Relaxed structures from a DFT study of an O vacancy near the interface of HfO2/SiO2 on Si(001)

They can include metastable forms and reference structures, such as a clean host or a free molecule. Learned potentials proposed many of the starting structures, and made any amorphous part.

A reaction's end (H6Hf33O129Si122), relaxed in r2SCAN:
290
Lattice="10.8885 0 0 0 10.8885 0 1.0762 -0.3654 37.9438" pbc="T T T"
O 2.865 2.715 0.129
O 8.33 8.096 0.188
Si 4.044 3.842 0.277
Si 9.475 9.251 0.259
Si 1.606 1.718 0.416
Si 2.016 7.029 0.364
Si 4.114 9.367 0.396
Si 7.217 6.952 0.491
Si 7.529 1.784 0.553
Si 9.199 3.568 0.589
Si 0.259 8.133 1.532
Si 2.845 0.035 1.599
Si 5.692 2.769 1.636
Si 8.501 0.009 1.703
Si 3.045 5.451 1.71
Si 5.647 8.184 1.726
Si 0.117 2.757 1.845
Si 8.329 5.37 1.789
Si 4.289 1.366 2.959
Si 9.803 6.783 2.988
Si 1.547 9.519 2.986
Si 7.048 9.563 3.031
Si 1.577 4.149 3.061
Si 6.943 4.09 3.146
Si 4.359 6.795 3.115
Si 9.8 1.286 3.183
Si 5.647 0.019 4.37
Si 2.947 2.729 4.361
Si 8.366 2.697 4.43
Si 0.234 5.482 4.431
Si 2.931 8.181 4.374
Si 8.421 8.159 4.354
Si 5.664 5.459 4.519
Si 0.276 10.829 4.479
Si 1.625 1.365 5.774
Si 6.998 1.355 5.771
Si 4.268 4.074 5.786
Si 9.751 4.084 5.763
Si 1.587 6.84 5.772
Si 7.076 6.829 5.79
Si 4.303 9.536 5.75
Si 9.753 9.492 5.78
Si 2.971 0.013 7.146
Si 8.382 -0.009 7.101
Si 0.234 2.723 7.119
Si 5.655 2.726 7.124
Si 8.412 5.445 7.15
Si 2.931 5.467 7.122
Si 0.224 8.156 7.149
Si 5.682 8.186 7.124
Si 4.333 1.377 8.51
Si 9.735 1.358 8.464
Si 1.581 4.112 8.479
Si 7.017 4.08 8.484
Si 4.315 6.805 8.48
Si 9.763 6.805 8.523
Si 1.589 9.526 8.486
Si 7.049 9.541 8.492
Si 11.077 -0.023 9.817
Si 8.366 2.707 9.839
Si 2.976 2.785 9.825
Si 2.971 8.179 9.843
Si 5.717 0.026 9.851
Si 5.67 5.444 9.852
Si 11.117 5.442 9.871
Si 8.388 8.172 9.869
Si 1.58 1.383 11.06
Si 9.699 4.089 11.183
Si 1.604 6.82 11.204
Si 7.012 6.811 11.219
Si 4.378 9.538 11.179
Si 7.046 1.36 11.275
Si 4.339 4.104 11.264
Si 9.726 9.536 11.256
Si 2.996 0.094 12.38
Si 11.075 2.662 12.417
Si 2.984 5.515 12.591
Si 8.361 5.457 12.581
Si 5.704 8.188 12.616
Si 11.132 8.174 12.567
Si 8.35 -0.036 12.684
Si 5.702 2.732 12.654
Si 1.544 4.043 13.695
Si 1.696 9.617 13.717
Si 4.299 1.316 13.921
Si 9.799 1.336 13.914
Si 9.759 6.819 13.931
Si 7.037 4.113 14.043
Si 4.274 6.925 14.025
Si 7.025 9.488 14.145
Si 0.579 0.196 15.125
Si 2.641 2.525 15.053
Si 10.962 5.183 15.07
Si 8.754 2.959 15.216
Si 3.302 8.781 15.194
Si 5.116 10.405 15.228
Si 5.87 5.778 15.293
Si 8.266 7.857 15.455
O 1.588 1.394 15.605
O 9.872 4.084 15.68
O 7.084 6.773 15.746
H 0.874 5.809 16.146
O 3.077 3.375 16.37
O 11.185 10.227 16.497
H 5.386 -0.055 16.631
O 8.241 2.179 16.562
O 5.116 5.452 16.701
O 2.507 8.664 16.655
O 8.919 8.112 16.949
Si 1.285 9.374 17.481
O 6.544 3.626 17.826
Si 2.639 3.417 17.928
Si 7.906 2.77 18.038
O 10.056 5.937 17.978
O 1.121 4.021 18.076
Si 5.36 4.692 18.097
Si 9.814 7.527 18.182
O 11.257 8.252 18.189
O 2.739 1.92 18.5
O 9.283 3.509 18.518
O 3.881 4.231 18.615
O 1.928 10.314 18.618
Si 10.555 4.536 18.651
O 7.445 1.649 19.08
O 5.997 5.627 19.258
Si 2.099 0.798 19.455
O 9.072 7.792 19.628
O 0.648 1.414 19.878
O 6.774 10.145 19.934
O 10.786 4.813 20.216
O 9.245 0.334 20.338
Si 7.633 0.606 20.294
O 2.966 0.53 20.774
Si 6.429 5.269 20.781
Si 10.46 1.125 21.025
O 7.874 4.624 21.076
Si 9.263 8.063 21.22
Hf 6.068 8.876 21.236
O 5.307 4.265 21.409
O 6.409 6.747 21.466
O 10.399 9.05 21.621
O 3.243 5.83 21.651
O 7.285 1.145 21.757
Hf 9.768 4.539 21.825
O 10.053 2.487 21.89
O 4.208 8.282 21.912
O 7.901 8.622 22.017
O 2.881 3.229 22.135
O 9.397 6.656 22.077
O 1.617 7.854 22.134
Si 3.917 4.451 22.171
O 11.133 0.379 22.307
H 4.974 1.76 22.282
Si 3.044 7.255 22.359
O 5.465 10.275 22.512
Hf 3.147 1.16 22.652
Hf 0.749 9.358 23.134
O 11.336 4.881 23.166
Hf 7.626 6.728 23.288
O 2.657 10.122 23.423
Hf 6.338 1.054 23.512
H 6.13 2.934 23.639
O 1.598 1.937 23.728
O 3.884 4.654 23.832
O 6.5 5.173 23.801
Hf 10.445 1.624 23.941
O 8.888 4.907 23.905
O 3.361 7.259 24.044
O 5.919 7.683 24.048
Hf 4.509 9.219 24.005
O 8.454 2.004 24.091
Hf 1.896 3.879 24.198
O 4.282 1.232 24.419
O 11.47 7.895 24.636
O 10.68 -0.218 24.72
Hf 10.43 6.071 24.743
O 8.737 7.473 24.802
Hf 7.477 3.618 24.871
O 6.1 10.212 24.887
Hf 5.062 6.018 24.967
O 11.015 3.148 25.285
O 1.39 5.569 25.496
O 6.564 1.699 25.676
O 5.599 4.159 25.896
O 3.614 9.033 25.922
O 2.72 3.112 25.957
Hf 2.145 7.406 25.965
Hf 4.609 2.395 26.082
O 6.666 6.341 26.365
O 3.767 6.177 26.522
O 8.597 9.764 26.494
O 9.785 6.03 26.628
Hf 6.778 -0.221 26.693
Hf 10.484 10.453 26.747
O 1.545 0.809 26.805
Hf 8.265 7.595 26.791
O 7.954 3.735 26.882
O 1.204 9.12 26.944
O 9.974 1.479 27.033
Hf 0.942 2.75 27.148
Hf 2.945 10.414 27.182
O 4.675 0.664 27.302
O 6.478 8.829 27.594
Hf 6.491 4.855 27.817
O 4.996 3.286 28.137
O 1.895 6.976 28.083
O 9.859 7.928 28.127
O 7.301 1.051 28.228
O 10.378 3.911 28.211
Hf 8.836 2.5 28.326
O 2.26 3.836 28.338
Hf 3.26 5.59 28.483
O 7.961 6.118 28.555
Hf 9.89 5.831 28.773
O 5.175 6.296 28.867
O 10.588 10.367 28.853
Hf 11.587 8.505 29.023
O 2.7 9.669 29.014
Hf 5.666 1.736 29.273
O 0.957 1.861 29.338
O 7.252 3.431 29.414
Hf 5.784 8.237 29.393
O 5.433 10.45 29.727
O 3.725 1.453 29.872
O 11.045 6.876 30.14
O 9.275 1.899 30.248
Hf 2.38 2.956 30.189
O 2.974 5.091 30.39
O 7.38 8.133 30.401
Hf 10.865 0.508 30.573
Hf 3.653 10.343 30.616
O 9.505 4.653 30.756
O 4.423 8.433 30.904
O 11.649 9.34 30.918
O 5.814 2.491 31.241
Hf 7.916 3.236 31.382
O 1.931 0.805 31.612
O 1.045 3.681 31.605
Si 10.564 4.474 31.954
Si 7.694 8.368 31.968
O 3.463 3.33 32.097
O 7.06 4.908 32.088
Hf 11.13 7.827 32.169
O 9.864 0.129 32.283
O 2.38 7.184 32.258
O 9.142 7.79 32.257
O 7.462 9.926 32.304
Si 4.805 2.562 32.523
Hf 2.495 5.156 32.456
O 7.763 1.688 32.604
O 11.225 5.769 32.644
O 3.191 9.794 32.721
O 6.475 7.569 32.791
Si 8.387 0.241 32.915
O 4.241 1.058 32.852
Si 2.712 0.435 33.008
O 4.713 5.905 32.962
Hf 4.048 7.903 32.973
O 9.765 3.545 33.057
Si 6.363 5.909 33.112
O 5.423 3.27 33.851
O 11.186 8.701 33.944
O 1.909 0.743 34.334
O 2.43 5.17 34.42
O 8.233 0.053 34.536
O 7.175 5.806 34.523
Si 9.973 3.41 34.72
O 3.401 7.586 34.825
O 11.496 2.854 35.07
O 8.769 2.492 35.247
O 3.474 2.506 35.327
O 9.632 4.888 35.266
O 9.249 7.442 35.253
Si 5.099 2.771 35.385
Si 2.428 6.419 35.446
Si 10.746 8.113 35.374
O 6.183 1.544 35.541
Si 1.941 1.931 35.453
Si 8.481 6.032 35.478
Si 7.798 1.222 35.561
O 11.81 6.948 35.733
O 5.429 3.794 36.611
O 10.81 9.204 36.605
O 1.855 1.247 36.918
O 2.861 5.858 36.909
O 7.871 5.96 36.981
O 8.165 0.76 37.055
H 5.836 9.573 37.126
H 10.759 3.631 37.205
O 4.109 7.865 37.863

A reaction's end (H6Hf33O129Si122), relaxed in HSE06:
290
Lattice="10.8885 0 0 0 10.8885 0 1.0762 -0.3654 37.9438" pbc="T T T"
O 2.888 2.709 0.17
O 8.343 8.101 0.208
Si 4.068 3.829 0.304
Si 9.498 9.242 0.263
Si 1.635 1.705 0.44
Si 2.03 7.026 0.383
Si 4.122 9.367 0.414
Si 7.238 6.948 0.489
Si 7.546 1.783 0.577
Si 9.207 3.56 0.618
Si 0.268 8.125 1.545
Si 2.86 0.03 1.624
Si 8.516 -0.002 1.707
Si 5.705 2.759 1.659
Si 3.058 5.445 1.722
Si 5.659 8.174 1.724
Si 8.335 5.37 1.802
Si 0.13 2.747 1.852
Si 4.296 1.364 2.977
Si 9.806 6.783 2.995
Si 1.549 9.517 2.994
Si 7.054 9.558 3.028
Si 1.581 4.148 3.063
Si 4.367 6.794 3.12
Si 9.805 1.282 3.185
Si 6.947 4.093 3.155
Si 5.652 0.012 4.37
Si 2.946 2.729 4.363
Si 8.369 2.696 4.424
Si 0.234 5.479 4.43
Si 2.933 8.18 4.372
Si 8.42 8.158 4.353
Si 5.663 5.458 4.524
Si 0.276 10.826 4.482
Si 4.3 9.538 5.745
Si 1.62 1.368 5.77
Si 6.995 1.358 5.762
Si 4.261 4.078 5.783
Si 9.746 4.085 5.756
Si 1.583 6.842 5.764
Si 7.072 6.833 5.787
Si 9.746 9.494 5.775
Si 2.963 0.016 7.135
Si 8.374 -0.005 7.089
Si 0.225 2.724 7.108
Si 5.645 2.725 7.111
Si 8.404 5.446 7.139
Si 2.922 5.472 7.111
Si 0.215 8.157 7.137
Si 5.673 8.187 7.115
Si 9.721 1.365 8.449
Si 4.32 1.381 8.496
Si 1.567 4.119 8.459
Si 6.998 4.085 8.465
Si 4.299 6.814 8.468
Si 9.749 6.811 8.507
Si 1.576 9.531 8.469
Si 7.036 9.549 8.473
Si 5.699 0.024 9.832
Si 11.059 -0.02 9.794
Si 8.342 2.712 9.814
Si 2.959 2.793 9.799
Si 5.651 5.451 9.83
Si 11.105 5.45 9.846
Si 2.954 8.189 9.827
Si 8.369 8.18 9.845
Si 1.562 1.39 11.026
Si 9.672 4.105 11.141
Si 7.02 1.364 11.247
Si 4.312 4.117 11.237
Si 1.583 6.832 11.18
Si 6.983 6.828 11.19
Si 4.36 9.543 11.167
Si 9.704 9.543 11.229
Si 2.978 0.109 12.352
Si 11.04 2.669 12.358
Si 8.342 5.483 12.533
Si 11.105 8.182 12.539
Si 8.318 -0.036 12.649
Si 5.67 2.739 12.612
Si 2.962 5.533 12.566
Si 5.673 8.185 12.609
Si 1.495 4.062 13.626
Si 1.673 9.628 13.677
Si 4.268 1.341 13.897
Si 9.767 1.349 13.852
Si 9.721 6.84 13.905
Si 7.01 4.136 13.965
Si 4.24 6.927 14.033
Si 6.994 9.494 14.121
Si 2.584 2.557 14.989
Si 10.916 5.188 15.018
Si 0.542 0.214 15.06
Si 8.707 2.977 15.131
Si 3.269 8.812 15.173
Si 5.088 10.425 15.192
Si 5.853 5.758 15.27
Si 8.223 7.865 15.443
O 1.547 1.413 15.531
O 9.823 4.089 15.607
O 7.043 6.779 15.708
H 0.809 5.796 16.115
O 2.958 3.473 16.281
O 8.142 2.196 16.449
O 11.123 10.241 16.422
H 5.363 -0.045 16.596
O 2.476 8.741 16.639
O 5.18 5.341 16.689
O 8.852 8.1 16.952
Si 1.209 9.405 17.431
Si 2.529 3.47 17.839
O 6.417 3.418 17.931
Si 7.861 2.677 17.968
O 9.993 5.94 18.013
O 1.038 4.096 18.059
Si 5.317 4.585 18.097
O 11.208 8.248 18.112
Si 9.769 7.528 18.175
O 2.539 1.94 18.304
O 9.182 3.514 18.407
O 3.799 4.205 18.56
Si 10.451 4.513 18.645
O 1.749 10.36 18.604
O 7.62 1.437 18.938
Si 1.935 0.891 19.349
O 5.968 5.513 19.26
O 9.084 7.797 19.645
O 11.389 1.526 19.845
O 6.817 10.058 19.94
O 10.611 4.651 20.234
Si 7.622 0.55 20.28
O 9.203 0.305 20.612
O 2.93 0.726 20.591
Si 6.313 5.165 20.807
Si 10.487 1.113 21.127
O 7.72 4.483 21.192
Hf 6.045 8.751 21.17
Si 9.21 7.963 21.255
O 5.114 4.205 21.371
O 6.271 6.627 21.508
O 7.022 1.252 21.59
O 3.163 5.907 21.613
O 10.233 9.011 21.782
Hf 9.664 4.422 21.895
O 4.154 8.347 21.889
O 7.82 8.436 22.015
O 0.627 0.286 22.067
O 10.039 2.366 22.124
O 9.312 6.531 22.055
O 1.555 7.899 22.117
O 2.68 3.308 22.169
Si 3.752 4.505 22.155
Si 2.985 7.324 22.35
Hf 2.668 1.136 22.502
H 6.663 2.951 22.616
O 5.774 10.056 22.574
H 6.051 3.102 23.039
O 11.219 4.893 23.163
Hf 0.677 9.378 23.151
O 4.433 1.344 23.35
Hf 7.55 6.645 23.326
O 2.639 10.139 23.413
Hf 6.343 0.957 23.467
O 1.353 1.972 23.809
O 3.8 4.752 23.792
O 6.366 5.107 23.889
O 8.788 4.855 23.959
O 3.315 7.358 24.031
Hf 4.479 9.25 23.979
O 5.877 7.656 24.149
O 8.255 2.028 24.185
Hf 1.82 3.929 24.185
Hf 10.277 1.759 24.404
O 10.491 -0.234 24.608
O 11.384 7.945 24.665
Hf 10.413 6.056 24.751
O 8.713 7.391 24.787
Hf 7.304 3.673 25.027
Hf 4.957 6.035 25.044
O 5.996 10.356 24.963
O 6.049 2.036 25.317
O 11.015 3.347 25.434
O 1.434 5.694 25.405
O 2.75 3.257 25.844
O 3.534 9.258 25.873
Hf 2.102 7.557 25.962
O 5.414 4.309 26.16
O 6.726 6.266 26.402
Hf 4.458 2.462 26.539
O 8.507 9.625 26.457
O 1.211 0.742 26.552
O 3.755 6.458 26.603
O 9.738 1.441 26.671
O 9.815 6.015 26.655
Hf 10.389 10.383 26.675
Hf 8.289 7.514 26.797
Hf 6.677 10.485 26.815
O 7.914 3.69 26.913
O 1.148 9.162 26.961
Hf 2.866 -0.215 27.168
Hf 1.219 2.671 27.159
O 4.868 0.545 27.421
O 6.449 8.703 27.647
Hf 6.51 4.862 27.949
O 7.373 0.992 28.131
O 1.768 6.996 28.066
O 10.461 3.844 28.221
O 9.835 7.929 28.152
Hf 8.943 2.451 28.254
O 5.112 3.182 28.343
O 2.457 3.919 28.305
Hf 3.227 5.741 28.517
O 8.038 6.047 28.61
Hf 9.983 5.791 28.771
O 10.552 10.448 28.802
O 5.204 6.266 28.922
Hf 11.548 8.555 28.994
O 2.657 9.779 28.998
O 1.124 1.855 29.301
Hf 5.824 1.576 29.376
O 7.392 3.341 29.422
Hf 5.829 8.201 29.49
O 5.522 10.369 29.815
O 3.867 1.413 29.97
Hf 2.55 2.977 30.145
O 11.068 6.896 30.146
O 9.367 1.85 30.195
O 2.97 5.162 30.396
O 7.453 8.121 30.445
Hf 10.943 0.525 30.552
Hf 3.646 10.316 30.601
O 9.625 4.598 30.776
O 4.392 8.381 30.893
O 11.645 9.35 30.897
O 5.952 2.433 31.299
Hf 8.034 3.229 31.38
O 2.027 0.767 31.62
O 1.179 3.625 31.59
O 3.623 3.379 32.021
Si 10.702 4.416 31.954
Si 7.791 8.356 32.005
O 7.13 4.898 32.077
Hf 11.199 7.801 32.153
O 9.99 0.153 32.289
O 2.443 7.194 32.314
O 9.216 7.739 32.294
O 7.602 9.919 32.33
Si 4.906 2.569 32.542
Hf 2.597 5.159 32.466
O 7.913 1.689 32.609
O 11.347 5.731 32.611
O 3.305 9.811 32.739
O 6.547 7.571 32.805
Si 8.521 0.243 32.932
O 4.297 1.113 32.942
Si 2.798 0.444 33.029
O 4.792 5.918 32.957
Hf 4.113 7.91 33.011
O 9.905 3.52 33.078
Si 6.442 5.902 33.105
O 5.478 3.3 33.878
O 11.232 8.683 33.937
O 1.968 0.742 34.34
O 2.515 5.17 34.431
O 7.252 5.795 34.513
O 8.337 0.062 34.551
Si 10.066 3.404 34.742
O 3.484 7.577 34.855
O 11.581 2.852 35.117
O 8.859 2.49 35.261
O 9.7 4.881 35.27
O 9.313 7.427 35.266
O 3.543 2.485 35.36
Si 5.163 2.763 35.4
Si 10.806 8.105 35.369
O 6.266 1.552 35.521
Si 2.013 1.91 35.476
Si 8.547 6.02 35.48
Si 2.495 6.414 35.457
Si 7.878 1.23 35.564
O 11.88 6.951 35.723
O 5.478 3.764 36.645
O 10.854 9.182 36.613
O 1.917 1.213 36.931
O 2.898 5.857 36.927
O 7.922 5.952 36.975
O 8.204 0.777 37.068
H 5.833 9.576 37.142
H 10.751 3.618 37.228
O 4.107 7.874 37.894

A reaction's end (H6Hf33O129Si122), relaxed in HSE06:
290
Lattice="10.8885 0 0 0 10.8885 0 1.0762 -0.3654 37.9438" pbc="T T T"
O 2.868 2.699 0.159
O 8.332 8.088 0.219
Si 4.042 3.826 0.295
Si 9.476 9.24 0.276
Si 1.61 1.702 0.436
Si 2.016 7.027 0.375
Si 4.114 9.364 0.42
Si 7.216 6.947 0.507
Si 7.524 1.776 0.578
Si 9.191 3.553 0.621
Si 0.259 8.124 1.547
Si 2.845 0.027 1.622
Si 8.499 -0.004 1.716
Si 5.688 2.76 1.657
Si 3.041 5.442 1.718
Si 5.645 8.175 1.742
Si 8.323 5.363 1.806
Si 0.116 2.744 1.859
Si 4.287 1.358 2.977
Si 9.801 6.775 2.997
Si 1.544 9.51 2.999
Si 7.047 9.553 3.043
Si 1.575 4.141 3.068
Si 4.356 6.783 3.124
Si 9.797 1.273 3.192
Si 6.939 4.084 3.159
Si 5.646 0.01 4.378
Si 2.944 2.723 4.368
Si 8.365 2.688 4.432
Si 0.231 5.473 4.436
Si 2.929 8.172 4.379
Si 8.42 8.15 4.361
Si 5.66 5.451 4.529
Si 0.274 10.819 4.488
Si 6.997 1.348 5.772
Si 1.623 1.358 5.777
Si 4.265 4.067 5.792
Si 9.749 4.076 5.764
Si 1.585 6.832 5.773
Si 7.074 6.822 5.793
Si 4.301 9.528 5.752
Si 9.75 9.483 5.784
Si 2.97 0.007 7.144
Si 8.38 -0.015 7.099
Si 0.231 2.716 7.117
Si 5.653 2.719 7.122
Si 8.41 5.437 7.148
Si 2.928 5.461 7.121
Si 0.223 8.148 7.148
Si 5.68 8.179 7.122
Si 4.331 1.371 8.505
Si 9.733 1.352 8.458
Si 1.578 4.106 8.473
Si 7.015 4.073 8.478
Si 4.313 6.8 8.474
Si 9.761 6.798 8.518
Si 1.588 9.52 8.479
Si 7.047 9.536 8.486
Si 5.716 0.02 9.842
Si 11.075 -0.029 9.805
Si 8.365 2.701 9.83
Si 2.973 2.78 9.814
Si 5.668 5.438 9.84
Si 2.971 8.175 9.834
Si 11.116 5.436 9.862
Si 8.386 8.167 9.857
Si 1.577 1.377 11.044
Si 4.337 4.1 11.249
Si 9.699 4.083 11.17
Si 1.604 6.815 11.19
Si 7.009 6.806 11.201
Si 4.378 9.533 11.167
Si 9.725 9.531 11.24
Si 7.044 1.355 11.263
Si 2.995 0.09 12.361
Si 11.074 2.655 12.399
Si 11.13 8.17 12.547
Si 5.699 2.728 12.635
Si 2.985 5.514 12.574
Si 8.359 5.455 12.558
Si 5.704 8.181 12.599
Si 8.348 -0.042 12.665
Si 1.545 4.039 13.671
Si 1.696 9.612 13.693
Si 4.297 1.313 13.9
Si 9.796 1.33 13.893
Si 9.754 6.817 13.905
Si 7.035 4.113 14.015
Si 4.277 6.921 14.008
Si 7.026 9.478 14.121
Si 2.639 2.522 15.03
Si 10.955 5.177 15.036
Si 0.58 0.192 15.098
Si 8.746 2.957 15.186
Si 3.305 8.781 15.166
Si 5.118 10.399 15.195
Si 5.875 5.776 15.275
Si 8.267 7.853 15.436
O 1.584 1.392 15.564
O 9.863 4.081 15.635
O 7.087 6.772 15.719
H 0.857 5.797 16.12
O 3.062 3.362 16.354
O 8.23 2.188 16.534
O 11.198 10.232 16.474
H 5.39 -0.067 16.598
O 2.517 8.673 16.63
O 5.133 5.441 16.683
O 8.924 8.107 16.928
Si 1.298 9.382 17.456
O 6.534 3.609 17.826
Si 2.629 3.42 17.911
Si 7.906 2.769 18.014
O 10.07 5.95 17.969
O 1.117 4.032 18.061
Si 5.359 4.684 18.082
Si 9.825 7.537 18.163
O 11.264 8.263 18.16
O 2.717 1.931 18.501
O 9.275 3.526 18.479
O 3.876 4.232 18.585
Si 10.551 4.542 18.633
O 1.942 10.318 18.594
O 7.471 1.64 19.056
O 5.99 5.613 19.248
Si 2.089 0.796 19.445
O 9.093 7.808 19.611
O 0.628 1.382 19.867
O 6.757 10.155 19.926
O 10.767 4.796 20.202
Si 7.622 0.61 20.285
O 9.228 0.323 20.354
O 2.95 0.541 20.766
Si 6.418 5.271 20.774
Si 10.448 1.114 21.023
O 7.859 4.63 21.082
Si 9.264 8.06 21.207
Hf 6.061 8.879 21.224
O 5.295 4.277 21.409
O 6.396 6.749 21.452
O 10.393 9.037 21.64
O 7.261 1.159 21.738
O 3.235 5.838 21.66
Hf 9.759 4.537 21.817
O 10.052 2.482 21.881
O 4.209 8.287 21.914
O 7.896 8.61 21.991
O 2.882 3.242 22.149
O 9.388 6.65 22.056
O 1.623 7.867 22.138
Si 3.913 4.464 22.18
O 11.116 0.374 22.308
H 4.973 1.761 22.261
Si 3.044 7.265 22.362
O 5.475 10.268 22.514
Hf 3.144 1.169 22.644
Hf 0.75 9.364 23.139
O 11.318 4.87 23.168
Hf 7.62 6.727 23.272
O 2.662 10.132 23.419
Hf 6.331 1.059 23.504
H 6.12 2.945 23.635
O 1.589 1.944 23.71
O 3.879 4.668 23.836
O 6.497 5.179 23.808
Hf 10.443 1.629 23.932
O 8.88 4.913 23.895
O 3.362 7.27 24.044
O 5.918 7.682 24.045
Hf 4.509 9.221 24.003
O 8.452 2.013 24.084
Hf 1.89 3.881 24.201
O 4.286 1.254 24.404
O 11.466 7.9 24.637
O 10.683 -0.206 24.724
Hf 10.423 6.074 24.736
O 8.73 7.463 24.793
Hf 7.472 3.621 24.87
O 6.09 10.221 24.889
Hf 5.064 6.022 24.972
O 11.021 3.139 25.287
O 1.383 5.576 25.483
O 6.56 1.703 25.667
O 5.598 4.166 25.899
O 3.602 9.039 25.92
O 2.715 3.107 25.954
Hf 2.141 7.41 25.963
Hf 4.61 2.4 26.075
O 6.66 6.346 26.372
O 3.758 6.182 26.521
O 8.597 9.766 26.491
O 9.78 6.036 26.624
Hf 6.777 -0.218 26.69
Hf 10.486 10.461 26.75
O 1.543 0.808 26.821
Hf 8.266 7.594 26.787
O 7.944 3.737 26.885
O 1.204 9.125 26.949
O 9.977 1.484 27.047
Hf 0.94 2.747 27.153
Hf 2.941 10.412 27.19
O 4.668 0.669 27.29
O 6.487 8.836 27.6
Hf 6.491 4.86 27.818
O 5.003 3.287 28.137
O 1.89 6.978 28.078
O 9.86 7.924 28.122
O 7.292 1.059 28.221
O 10.371 3.914 28.212
Hf 8.83 2.505 28.329
O 2.26 3.837 28.34
Hf 3.254 5.596 28.482
O 7.962 6.121 28.552
Hf 9.89 5.838 28.767
O 5.165 6.308 28.866
O 10.591 10.364 28.852
Hf 11.584 8.506 29.022
O 2.702 9.668 29.022
Hf 5.665 1.739 29.274
O 0.956 1.866 29.357
O 7.25 3.43 29.422
Hf 5.789 8.249 29.398
O 5.424 10.454 29.716
O 3.727 1.459 29.88
O 11.039 6.88 30.136
O 9.264 1.889 30.244
Hf 2.382 2.964 30.193
O 2.964 5.089 30.387
O 7.377 8.15 30.413
Hf 10.861 0.505 30.574
Hf 3.654 10.351 30.623
O 9.516 4.633 30.782
O 4.437 8.451 30.917
O 11.638 9.337 30.916
O 5.824 2.477 31.253
Hf 7.92 3.233 31.389
O 1.934 0.792 31.619
O 1.063 3.681 31.624
Si 10.579 4.466 31.974
Si 7.703 8.376 31.977
O 3.483 3.342 32.087
O 7.067 4.901 32.11
Hf 11.133 7.825 32.174
O 9.869 0.132 32.287
O 2.395 7.188 32.264
O 9.149 7.796 32.255
O 7.473 9.929 32.324
Si 4.809 2.559 32.528
Hf 2.508 5.163 32.461
O 7.783 1.692 32.617
O 11.242 5.771 32.638
O 3.201 9.798 32.729
O 6.492 7.57 32.799
Si 8.399 0.244 32.928
O 4.234 1.063 32.853
Si 2.713 0.434 33.016
O 4.732 5.916 32.973
Hf 4.061 7.908 32.981
O 9.799 3.545 33.09
Si 6.38 5.913 33.125
O 5.416 3.257 33.864
O 11.181 8.689 33.954
O 1.912 0.745 34.341
O 2.444 5.185 34.423
O 8.248 0.056 34.548
O 7.189 5.812 34.535
Si 9.993 3.405 34.75
O 3.418 7.594 34.833
O 11.513 2.849 35.109
O 3.484 2.485 35.349
O 8.793 2.481 35.266
O 9.634 4.877 35.297
O 9.264 7.428 35.273
Si 5.106 2.754 35.398
Si 10.756 8.107 35.386
O 6.201 1.541 35.544
Si 1.952 1.915 35.475
Si 8.489 6.026 35.498
Si 2.446 6.429 35.45
Si 7.813 1.22 35.576
O 11.83 6.955 35.74
O 5.43 3.768 36.631
O 10.812 9.188 36.624
O 1.872 1.223 36.934
O 2.874 5.869 36.915
O 7.873 5.963 36.996
O 8.165 0.766 37.073
H 10.74 3.609 37.232
H 5.833 9.57 37.151
O 4.105 7.868 37.892
